Crystal; System; Method; Remark; Result
baddeleyite-type hafnium oxide; Be incorporated on the Hf sublattice (BeHf), charge -2, atom: O with 3 Hf at 2.07 to 2.13 Å, 2.3 Å from the defect; HSE06 ΔSCF on r²SCAN geometries; such values missed their lab check; "O 1s binding energy shift with respect to the corresponding site in the pristine bulk -1.20 eV; ΔEB(O 1s) relative to the perfect-crystal O site average -0.94 eV"
coherent periodic TiO2/ZrO2 multilayer in the anatase structure with (001)-oriented layers; 3 and 1 cation planes in turn, stress-free, space group P21, the ideal anatase cell's axes a ≤ b; LDA; the same calculation in PBEsol on the r2SCAN+rVV10 structure missed its lab check; "electronic dielectric constant along a 6.30; clamped-ion permittivity along the b axis 6.30; optical dielectric constant along the c axis 5.62"
L10 PdCd; monocrystalline with (110) top facet, current flow in the plane of that facet and normal to [001], zero surface specularity; r²SCAN + a Boltzmann size-effect model; "not checked against measurements; its bulk resistivity comes from a calculation that missed its lab check"; "electrical resistivity as a 5 nm thin film at 295 K 8.40 uOhm cm; electrical resistivity as a 10 nm thin film at 295 K 6.52 uOhm cm; electrical resistivity as a 20 nm thin film at 295 K 5.42 uOhm cm"
Σ21 (4-21)[11-2] symmetric tilt grain boundary in rock-salt TaC; -; PBEsol + SOC + Landauer transport; the same calculation in r2SCAN missed its lab check on pure metals' clean boundaries; "area-normalized resistance 1.76 fΩ m²; 1 − T̄ (T̄ = mean electron transmission probability) 65.4 %; Landauer conductance divided by cross-sectional area 0.3715 ×10¹⁵ S/m²"
an isolated pair of neutral Li and Y atoms; lowest electronic state found, head-on collision, by centre-of-mass energy; scalar-relativistic LDA; not checked against measurements; "distance of closest approach at 1000 eV 0.3063 Å; distance of closest approach at 3000 eV 0.1763 Å"
amorphous In-Ga-O with In:Ga = 1:5; "O atom (bonded to 3 Ga; 2.71 Å from the defect) at an O vacancy holding one H (charge -1; as H on metal; the missing O was bonded to 3 Ga; nearest metals Ga at 1.8 Å, Ga at 1.9 Å, Ga at 2.2 Å, Ga at 3.3 Å and Ga at 3.9 Å)"; r²SCAN; "such values missed their lab check; a learned potential made the glass; metals trap two of the electrons, and in HSE06 such forms are almost never as stable as charge +1"; "nuclear quadrupole coupling constant C_Q of ¹⁷O 5.26 MHz; electric field gradient asymmetry parameter 0.53"
initially bare Ru(0001), after adsorbing 15.9 F per nm²; removal of one surface atom as RuF5(g), 0.76 nm² cell; RPBE//r²SCAN+rVV10; "not checked against measurements; an upper bound"; ΔE_removal at the most favorable site found, with any ligands drawn from the surface 0.45 eV
amorphous Al2O3 with 7.2 OH per nm²; "reaction C3H9OSi* + H* → C3H10OSi at a full inhibitor layer of (dimethylamino)trimethylsilane (bound by SiMe3(NMe2) + H* → SiC3H9* + C2H7N; 2.7 per nm²), 1.11 nm² cell"; transition-state theory on ωB97M-V//r²SCAN+rVV10; "r2SCAN+rVV10 missed its lab check on layers' densities and losses; one patch of a glass that a learned potential made; the slab has a lower form"; "base-10 logarithm of the per-site net rate in s⁻¹ at 150 °C, assuming no competing reactions 0.2; base-10 logarithm of the per-site net rate in s⁻¹ at 250 °C, assuming no competing reactions 3.8; base-10 logarithm of the per-site net rate in s⁻¹ at 350 °C, assuming no competing reactions 6.3; base-10 logarithm of the per-site net rate in s⁻¹ at 450 °C, assuming no competing reactions 8.0"